Calculated properties

According to CCSD(T)//ωB97X-D3(BJ), the gas-phase dissociative ionization e⁻ + Sb(SMe)3 → Sb(SMe)2⁺ + SMe + 2 e⁻ (remark: not checked against measurements) has a 0 K thermochemical threshold energy of 9.25 eV. At the B2GP-PLYP-D3(BJ)//ωB97X-D3(BJ) level, the gas-phase dissociative electron attachment e⁻ + YCl2(NEt2) → YCl2 + NEt2⁻ (remark: not checked against measurements) shows a 0 K thermochemical threshold energy of 3.18 eV. According to r2SCAN-D4//ωB97X-D3(BJ), the gas-phase dissociative electron attachment e⁻ + Cr(CO)4(SMe2) → Cr(CO)4⁻ + Me2S (remark: not checked against measurements) has a 0 K thermochemical threshold energy of -0.39 eV. At the ωB97M-V//ωB97X-D3(BJ) level, the gas-phase dissociative ionization e⁻ + SeH(NHtBu) → Se(NHtBu)⁺ + H + 2 e⁻ (remark: not checked against measurements) shows a 0 K thermochemical threshold energy of 10.49 eV. According to r2SCAN-D4//ωB97X-D3(BJ), the gas-phase dissociative ionization e⁻ + Pt(MeCp)Me2(NH2) → Pt(MeCp)Me2⁺ + NH2 + 2 e⁻ (remark: not checked against measurements) has a 0 K thermochemical threshold energy of 8.66 eV. According to ωB97M-V//ωB97X-D3(BJ), the gas-phase ion-pair formation e⁻ + AsMe2(tBu) → AsMe(tBu)⁺ + CH3⁻ + e⁻ (remark: not checked against measurements) has a 0 K thermochemical threshold energy of 9.98 eV. According to CCSD(T)//ωB97X-D3(BJ), the gas-phase DEA reaction MoCl4Br + e⁻ → MoCl4 + Br⁻ (remark: not checked against measurements; some of this molecule's thresholds have a large triples correction) has a 0 K thermochemical threshold energy of -1.99 eV. According to r2SCAN-D4//ωB97X-D3(BJ), the gas-phase dissociative electron attachment e⁻ + ScCl3(NMe3) → ScCl2(NMe3)⁻ + Cl (remark: not checked against measurements; a ground state's spin is unsure) has a 0 K thermochemical threshold energy of 5.19 eV. According to B2GP-PLYP-D3(BJ)//ωB97X-D3(BJ), the gas-phase DI process e⁻ + Mn(SiH3)(CO)5 → 2e⁻ + Mn(CO)5⁺ + SiH3 (remark: not checked against measurements; the double hybrid and the other functionals disagree) has a 0 K thermochemical threshold energy of 11.13 eV. According to B2GP-PLYP-D3(BJ)//ωB97X-D3(BJ), the gas-phase ion-pair formation e⁻ + SiCl3(NMe2) → SiCl3⁻ + NMe2⁺ (rearranged) + e⁻ (remark: not checked against measurements) has a 0 K thermochemical threshold energy of 7.04 eV. At the CCSD(T)//ωB97X-D3(BJ) level, the gas-phase ion-pair formation e⁻ + AlH2(NMe2) → AlH2⁻ + NMe2⁺ (rearranged) + e⁻ (remark: not checked against measurements) shows a 0 K thermochemical threshold energy of 8.75 eV. According to PBE0-D3(BJ)//ωB97X-D3(BJ), the gas-phase dissociative electron attachment e⁻ + Cr(CO)5(CNMe) → Cr(CO)5 + CNMe⁻ (as loosely held pieces) (CNMe: methyl isocyanide) (remark: not checked against measurements) has a 0 K thermochemical threshold energy of 2.36 eV. At the ωB97M-V//ωB97X-D3(BJ) level, the gas-phase dissociative electron attachment e⁻ + Mg(OH)(dmap) → Mg(OH)⁻ + dmap (dmap: 1-dimethylamino-2-propoxo) (remark: not checked against measurements) shows a 0 K thermochemical threshold energy of 3.72 eV. According to r2SCAN-D4//ωB97X-D3(BJ), the gas-phase dissociative ionization e⁻ + La(SiMe3)Cl2 → LaCl2⁺ + SiMe3 + 2 e⁻ (remark: not checked against measurements) has a 0 K thermochemical threshold energy of 8.07 eV. According to r2SCAN-D4//ωB97X-D3(BJ), the gas-phase dissociative ionization e⁻ + Nb(tBu)F4 → Nb(tBu)F3⁺ + F + 2 e⁻ (remark: not checked against measurements) has a 0 K thermochemical threshold energy of 12.30 eV. At the r2SCAN-D4//ωB97X-D3(BJ) level, the gas-phase dissociative ionization e⁻ + AsMe2(NEt2) → AsMe2⁺ + NEt2 + 2 e⁻ (remark: not checked against measurements) shows a 0 K thermochemical threshold energy of 10.04 eV. According to B2GP-PLYP-D3(BJ)//ωB97X-D3(BJ), the gas-phase dissociative ionization e⁻ + SeMe(NHtBu) → SeMe + NHtBu⁺ (rearranged) + 2 e⁻ (remark: not checked against measurements) has a 0 K thermochemical threshold energy of 7.19 eV. According to B2GP-PLYP-D3(BJ)//ωB97X-D3(BJ), the gas-phase dissociative ionization e⁻ + V(NtBu)Br3 → VBr3 + NtBu⁺ (rearranged) + 2 e⁻ (remark: not checked against measurements; the double hybrid and the other functionals disagree; an electronic state is unsure) has a 0 K thermochemical threshold energy of 11.53 eV. At the B2GP-PLYP-D3(BJ)//ωB97X-D3(BJ) level, the gas-phase dissociative electron attachment e⁻ + Si(GeH3)(NMe2)3 → Si(NMe2)3 + GeH3⁻ (remark: not checked against measurements) shows a 0 K thermochemical threshold energy of 1.74 eV. According to CCSD(T)//ωB97X-D3(BJ), the gas-phase dissociative electron attachment e⁻ + GaF3(SMe2) → GaF3⁻ + Me2S (remark: not checked against measurements) has a 0 K thermochemical threshold energy of -0.45 eV. According to ωB97M-V//ωB97X-D3(BJ), the gas-phase dissociative ionization e⁻ + CoCp(CO)(SMe2) → CoCp(CO)⁺ + Me2S + 2 e⁻ (remark: not checked against measurements; the double hybrid and the other functionals disagree; a ground state's spin is unsure) has a 0 K thermochemical threshold energy of 7.78 eV. According to r2SCAN-D4//ωB97X-D3(BJ), the gas-phase dissociative ionization e⁻ + Te(OiPr)2 → Te(OiPr)⁺ + OiPr + 2 e⁻ (remark: not checked against measurements) has a 0 K thermochemical threshold energy of 10.21 eV. At the r2SCAN-D4//ωB97X-D3(BJ) level, the isolated-molecule reaction MoO2Cl2(thf) + e⁻ → [MoOCl2(thf)]⁺ + O + 2 e⁻ (thf: tetrahydrofuran) (remark: not checked against measurements) shows a 0 K thermochemical threshold energy of 12.85 eV. According to CCSD(T)//ωB97X-D3(BJ), dissociative electron ionisation of isolated HfCl4(C2H4) (products: HfCl4, C2H4⁺, 2 e⁻) (remark: not checked against measurements) has a 0 K thermochemical threshold energy of 10.64 eV.